PBEsol predicts that Ga2HgS2Se2 (space group C2) (applied [100]–[010] shear of +4.5%) (remark: without LO-TO splitting) has a top optical phonon of 342 cm-1. MACE-MPA-0 (machine-learned potential) gives HfO8SnZr2 (space group P-42m) (remark: without LO-TO splitting) a top optical phonon of 713 cm-1.